Simulation summary

Formula & Space group & Case & Theory & Result \\
\hline
SrCsCl$_3$ & Cmcm & (110) face, 12.4 Å thick layer & GGA-PBEsol & surface formation energy 0.27 J m-2 \\
chalcopyrite AlCuTe$_2$ & - & (110) face, 6.5 Å thick layer & GGA-PBE & average distance from each atom to its closest neighbor 2.586 Å; slab thickness between the outermost nuclei 4.978 Å; shortest interatomic contact 2.557 Å \\